First-principles data

Within DFT (r2SCAN), Co substituting for Si at the coincidence interface of tetragonal WSi2(110) with Ti-terminated TiN(111) (on the most strongly compressed Si site, 0.71 nm²/solute, 4:9 matched surface cells, rotated 0.2°, TiN strained by 1.2%/0.4%) (remark: not checked against measurements; an idealized interface, with no sites tried inside the TiN; may not be fully relaxed) is found to have an E_seg vs. substitutional solute in bulk WSi2 (E_seg < 0: segregation favored) of -0.26 eV.
Within r²SCAN+rVV10//rev-vdW-DF2, SiH3N(CH3)2 adsorbed on Si-terminated Mo3Si(110) precovered with 14.8 F per nm² (supercell area of 1.35 nm²) (remark: the same calculation in rev-vdW-DF2 missed its lab check on clean surfaces; the surface itself rearranges; the layer rearranges into a lower form than its reference; an adsorbed state may be short-lived; it may split as it lands; may include a further rebuilding of the surface) is found to have an adsorption energy (negative values indicate binding) of -0.67 eV.
Within DFT (r2SCAN), the 15 O atoms (those within 4 Å of the defect) at an O vacancy with one H 2.1 Å away (charge -1; as H on metal; the missing O was bonded to 1 In and 2 Ga; the metals nearest to the vacant site are Ga at 1.6 Å, Ga at 1.6 Å, In at 2.3 Å, Ga at 3.5 Å and Ga at 3.8 Å) in non-crystalline In–Ga–Zn oxide with [In]:[Ga]:[Zn] = 2:3:1 (remark: not checked against measurements; a learned potential made the glass; metals trap two of the electrons, and in HSE06 such forms are almost never as stable as charge +1; without the cell's charged background, about 0.2 eV higher per unit of positive charge) is found to have a mean O 1s ΔBE (initial state, same atoms, defective minus defect-free) of -0.08 eV.
Within DFT (r2SCAN), N on Si's site with added H near the interface of Si3N4 on Si(001) (4.3 Å into the Si from interface 1) (remark: one site in one model; the passivant doesn't stay bonded at the defect; this method missed its lab check) is found to have a d(Si-H), q = 0 of 1.484 angstrom, a ν̃_harm(Si-H), charge state 0 of 2211 cm⁻¹, an anharmonic Si-H stretch wavenumber, charge state 0 of 2130 cm⁻¹, a harmonic Si–deuterium stretch wavenumber, q = 0 of 1591 cm⁻¹ and an anharmonic Si-D stretch wavenumber at charge state 0 of 1550 cm⁻¹.
Within hybrid DFT (HSE06), the B(Ga)-Al(Ga) associate in wurtzite GaN (P63mc) (charge +1, spin 1/2, about Cs symmetry, nucleus: N with 4 Ga at 1.95 Å, 2.98 Å from the atom with the most spin, mean of 2 alike) is found to have a smallest-magnitude principal value of the ¹⁴N hyperfine tensor of 1.43 MHz, an intermediate-magnitude principal value of the ¹⁴N hyperfine tensor of 1.47 MHz, a largest-magnitude principal component of the nitrogen-14 hyperfine interaction of 8.62 MHz and a core-polarization contribution to the ¹⁴N isotropic hyperfine coupling constant of -2.28 MHz.
An O atom (bonded to 1 Si at 1.59 Å and 1 Ga at 1.79 Å with an angle of 129°; 3.7 Å from the defect's centre; 0.9 Å into the amorphous SiO2 from the interface at the Ga face (0001) of GaN) at an N vacancy with added F (charge 0; 0.2 Å into the GaN from the interface at the Ga face (0001) of GaN) in a stack of SiO2 on polar GaN surfaces was studied in HSE06 ΔSCF (remark: atoms' shifts narrowly missed their lab check; one small model of the interface), where its XPS binding-energy shift of O 1s from the same atom's defect-free value equals -0.79 eV.
The band of the Mo-O stretch of O bonded to Mo (one mode per cell) at the reacting site after the step O-H* + MoO2Cl2 → O-MoO2Cl* + HCl on OH-terminated monoclinic ZrO2(001) (7.5 bridging OH nm⁻²) (1.1 nm² surface cell) was studied in rev-vdW-DF2 (remark: such values missed their lab check in r2SCAN+rVV10; the product may have lower forms), where its harmonic normal-mode frequency equals 961 cm⁻¹.
the reaction CHCCHCCH* → CHCCHCC* + H* on Ir(100) was studied in RPBE//rev-vdW-DF2 (remark: not checked against measurements), where its surface reaction energy ΔE, each adsorbate in its own cell equals 0.32 eV.
Within rev-vdW-DF2, the reaction SiH3Cl* → SiH3* + Cl* on Si-terminated CoSi2(111) precovered with 0.7 iPr-dad per nm² (1.49 nm² cell, iPr-dad: 1,4-diisopropyl-1,4-diazabutadiene) (remark: this method missed its lab check on clean surfaces' barriers) is found to have an activation energy (Ea) relative to the adsorbed reactant state of 0.81 eV, an Ea of the reverse step, with the products adsorbed apart as the reference of 1.65 eV and a transition-state energy referenced to the vapor-phase reactant of 0.41 eV.
Within DD-PBE0 on HSE06 geometries, the Zr(Si)-Hf(Si) associate in α-quartz SiO2 (charge -1, spin 1/2, about C1 symmetry, nucleus: O with 1 Si at 1.59 Å and 1 Zr at 1.97 Å, 1.97 Å from the atom with the most spin) (remark: a lower, rearranged state exists) is found to have an isotropic hyperfine parameter a for ¹⁷O of -8.94 MHz, an anisotropic ¹⁷O hyperfine coupling constant b (A∥ = a + 2b) of -1.92 MHz, a ¹⁷O quadrupole coupling constant of -2.73 MHz and a site spin magnetisation (Voronoi-cell integration) of 0.018 electrons.
Within HSE06 (relaxed in HSE06) + transition-state theory with r²SCAN prefactors, amorphous indium gallium zinc oxide (In:Ga:Zn = 1:3:2 in atomic ratio) with interstitial hydrogen (remark: a learned potential made the glass; the activation energy is too high, to judge by measurements) is found to have a σ(Ea) of the defect diffusivity across samples, q = +1, T = 100–400 °C of 0.16 eV.
subsurface interstitial F under the Si/Ti-terminated Ti5Si3(0001) surface (2.1 F atoms/nm², most stable site up to 2.15 Å deep) was studied in rev-vdW-DF2 (remark: not fully relaxed), where its largest shift in a host atom's position equals 0.06 angstrom and its E_strain(host) equals 0.10 eV.
Within r²SCAN+rVV10 on rev-vdW-DF2 geometries, an ordered monolayer of the amine C8H19N (R-NH2 → RNH2*, R = octyl) on bare tetragonal SrTiO3(001), TiO2-ended (remark: not checked against measurements; a small difference, which magnifies errors) is found to have a grafting energy per additional molecule between grafting densities of 3.30 and 4.95 nm⁻² (negative = favourable) of -1.5 eV.
One NO molecule in amorphous SiBCN with 8% H (modelled as Si28B24N54C8H10) (at one cell's lowest site, centred 2.88 Å from the nearest atom of the undisturbed glass, closest contact N to N 2.73 Å) was studied in r²SCAN on r²SCAN+rVV10 geometries (remark: not checked against measurements; the glass is a bond-switching model; bonds of the glass change; the search can miss sites where the gas takes an electron or reacts; for the intact gas, which may also react with the glass; counted from a lower form of the glass), where its insertion energy (from the gas phase, negative when bound) equals -0.21 eV.
A W atom (bonded to 5 Se at 2.50 to 2.52 Å; 2.6 Å from the defect's centre; 3.1 Å into the monolayer WSe2 from the other interface) at a Se vacancy (charge -1; spin moment 1 μB; 1.6 Å into the monolayer WSe2 from the interface) in a stack of amorphous HfO2/monolayer WSe2 stack was studied in PBEsol ΔSCF on HSE06+D3(BJ) geometries (remark: atoms' shifts narrowly missed their lab check; one small model of the interface; the mean of any spin-split line), where its W 4f core-level binding-energy shift relative to the mean line inside the defect-free monolayer WSe2 equals -0.68 eV.
Within DFT (r2SCAN), a Ga atom (bonded to 4 O; 3.21 Å from the defect) at interstitial H (charge -1; as H on metal; nearest metals Ga at 1.6 Å, Ga at 1.7 Å, Ga at 2.7 Å, Ga at 3.1 Å and Ga at 3.1 Å) in amorphous In-Ga mixed oxide with a molar In-to-Ga ratio of 1:5 (remark: not checked against measurements; a learned potential made the glass; usually not the lowest form at this charge; without the cell's charged background, about 0.2 eV higher per unit of positive charge; with the core hole its sign may differ) is found to have an initial-state Ga 1s core-level shift (CLS) from the mean Ga binding energy in the defect-free film of -0.37 eV and an initial-state ΔBE(Ga 1s) vs. the same atom without the defect of -0.15 eV.
Within PBEsol ΔSCF on r²SCAN geometries, the S(O)-Ba(Hf) associate in monoclinic HfO2 (charge 0, on the O site with 3 Hf at 2.04 to 2.14 Å, atom: Ba with 6 O at 2.34 to 2.64 Å and 1 S at 2.74 Å, part of the defect) (remark: such values missed their lab check, which had only other elements) is found to have a Ba 3d XPS chemical shift vs. Ba on the Hf site (q = -2) of 0.99 eV.
The Se(O) defect in bixbyite In2O3 (q = +4, Se relaxed into a vacancy–Se_i-like complex, phonon–electron scattering omitted, n_def = 1 × 10^20 cm^-3) was studied in PBEsol (partly with r²SCAN force constants) + T-matrix and Boltzmann transport (remark: the same calculation in r2SCAN missed its lab check on dopants that give free carriers; the defect's scattering is probably a little low), where its lattice thermal conductivity at room temperature with a boundary scattering length of 20 nm equals 2.58 W/(m K), its lattice thermal conductivity at room temperature with a boundary scattering length of 100 nm equals 3.53 W/(m K) and its lattice thermal conductivity at room temperature with a boundary scattering length of 1000 nm equals 5.32 W/(m K).
Within rev-vdW-DF2, an ordered monolayer of the phosphonic acid C2H7O3P (R-PO(OH)2 → RPO3H* + ½ H2, R = ethyl) on clean Au(111) (coverage 3.92 molecules nm⁻², 2 per surface cell) (remark: this kind of calculation missed its lab check; without the herringbone reconstruction) is found to have a monolayer height, measured from the uncoated surface's highest atom to the molecules' highest atom with H omitted of 4.9 angstrom.
An O atom (bonded to 2 In, 1 Ga and 1 Zn at 1.85 to 2.58 Å) in non-crystalline In–Ga–Zn oxide with [In]:[Ga]:[Zn] = 2:1:2 (undefected host, quenched structure no. 6) was studied in DFT (r2SCAN) (remark: such values missed their lab check; a learned potential made the glass), where its ¹⁷O quadrupole coupling constant (C_Q) equals 3.64 MHz and its η (EFG) equals 0.69.
Within ωB97X-D3(BJ), the product complex (PC) for the ligand exchange WH2F4(g) + BH3(g) → WH3F3(g) + BH2F(g) (spin singlet) is found to have a r(B–F) for the bond made in the reaction of 1.53 angstrom and a Mayer bond order (MBO) of the B–F bond created during the reaction of 0.66.
Within RPBE, interfacial Si in the Ir(111)/Si3N4(0001) coincidence interface (beta polymorph of Si3N4) (1 solute per 1.60 nm², 25:3 surface unit cell match, twist angle 30°, Si3N4 strain 3.2% and 3.2%) (remark: the same calculation in r2SCAN missed its lab check; an idealized interface, with no sites tried inside the Si3N4; the fracture surfaces are metastable) is found to have a ΔW_sep per solute atom (Rice-Wang), solute on the Ir fracture surface, negative for embrittlement of 0.51 eV.
Within PBE0-D3(BJ)/SMD//B3LYP-D4, the aqueous cleavage of the Si-O bond of Si(CH3)2(OH)-OSiH3 (a cluster model of a low-k organosilicate) by water (helped by NH3) (3 further explicit waters, etchant at 1 mol/L, associative path) (remark: this method missed its lab check; the change with temperature is unreliable) is found to have a log₁₀(k_TST/s⁻¹) per bond (80 °C, [etchant] = 1 M) of -0.8.
Within TASK on r²SCAN+rVV10 geometries, a shorted capacitor of polar (Pca21) Hf0.5Zr0.5O2 (001) between Ti-ended TiN(111) electrodes (8 cation planes thick, ordered alloy, rock-salt TiN strained to fit the film, abrupt single-domain model, polarization counted from cubic fluorite, with 1 O added for each outermost cation at its top interface, polarized away from the top interface) (remark: not checked against measurements; the film became distorted at an interface) is found to have an out-of-plane electric field E_film (negative if opposed to the polarization P) of -7.4 MV/cm.
Within HSE06 on r²SCAN+rVV10 geometries, antipolar orthorhombic (Pbca) Hf0.5Zr0.5O2 with Sn on 6.25% of the cation sites (clamped to the polar phase's (001) plane at -2% biaxial strain, in its own lowest orientation, one quasi-random Hf15Zr15Sn2O64 cell) (remark: not checked against measurements) is found to have an energy relative to the polar orthorhombic Pca2_1 film of -39.3 meV per formula unit.
Within DFT (r2SCAN), an O atom (bonded to 1 In, 1 Ga and 2 Zn; to 2 In and 2 Zn without the defect; 3.76 Å from the defect) at an O vacancy holding one H (charge -1; as H on metal; the missing O was bonded to 1 In, 1 Ga and 2 Zn; nearest metals Ga at 1.7 Å, Zn at 1.9 Å, In at 2.1 Å, Zn at 2.2 Å and Zn at 3.4 Å) in amorphous InGaZnO4 (cooled at 270 K/ps) (remark: not checked against measurements; a learned potential made the glass; metals trap two of the electrons, and in HSE06 such forms are almost never as stable as charge +1; without the cell's charged background, about 0.2 eV higher per unit of positive charge; with the core hole its sign may differ) is found to have an initial-state O 1s core-level shift (CLS) from the mean O binding energy in the defect-free film of -0.05 eV and an initial-state ΔBE(O 1s) vs. the same atom without the defect of 0.23 eV.
Within binary-encounter-Bethe (BEB) theory on G0W0 levels//ωB97X-D3(BJ), gaseous BH2I (name: iodoborane) (remark: not checked against measurements) is found to have a Maxwellian electron-impact ionization rate coefficient at Te = 2 eV of 3.3e-16 m³/s, a Maxwellian electron-impact ionization rate coefficient at Te = 3 eV of 2.5e-15 m³/s, a Maxwellian electron-impact ionization rate coefficient at Te = 5 eV of 1.5e-14 m³/s and a Maxwellian electron-impact ionization rate coefficient at Te = 10 eV of 7e-14 m³/s.
Within HSE06 ΔSCF on r²SCAN geometries, the Mg(Al)-Ge(Al) associate in w-AlN (charge 0, atom: Mg with 4 N at 2.01 to 2.05 Å, part of the defect) (remark: such values missed their lab check, which had only other elements; the frozen core may make Mg's shifts 10 to 20% too large) is found to have a Mg 2p XPS chemical shift vs. Mg on the Al site (q = -1) of 0.57 eV.
Within PW6B95-D3(BJ)//ωB97X-D3(BJ), the product complex of the gas-phase protolysis Rh(C2H4)2(acac) + HBr → Rh(C2H4)2Br + Hacac (singlet; Hacac: acetylacetone (enol), acac: acetylacetonate) (remark: not checked against measurements) is found to have a ΔH_298 with respect to the isolated reactants of -58.4 kJ mol⁻¹.
Within collision-limit rate theory on CCSD(T)//ωB97X-D3(BJ), the exchange reaction ZrF4(g) + TiCl4(g) → ZrClF3(g) + TiCl3F(g) (remark: not checked against measurements; no saddle was found, and the real rate may be far lower) is found to have a log10 of an upper bound on the high-pressure-limit rate coefficient in cm³ molecule⁻¹ s⁻¹ at 100 °C of -9.8, a log10 of an upper bound on the high-pressure-limit rate coefficient in cm³ molecule⁻¹ s⁻¹ at 200 °C of -9.7, a log10 of an upper bound on the high-pressure-limit rate coefficient in cm³ molecule⁻¹ s⁻¹ at 300 °C of -9.6 and a log10 of an upper bound on the high-pressure-limit rate coefficient in cm³ molecule⁻¹ s⁻¹ at 400 °C of -9.6.
Within r²SCAN-D4/SMD//B3LYP-D4, the H3PO4-assisted hydrolysis of the Si–Si bond in the silicon cluster model SiHF2-SiH3 in aqueous solution (3 additional explicit water molecules, 1 M etchant, associative mechanism) (remark: this method missed its lab check) is found to have a Gibbs energy of activation at 25 °C taken as the largest increase from the reactants or any preceding minimum of 88.9 kJ mol⁻¹ and a log₁₀(k_TST/s⁻¹) per bond (25 °C, [etchant] = 1 M) of -2.8.
Within optB88-vdW//rev-vdW-DF2, NH2N* → NHN* + H* on Pt(111) (remark: the same calculation in rev-vdW-DF2 missed its lab check) is found to have an activation energy (Ea) relative to the adsorbed reactant state of 0.85 eV.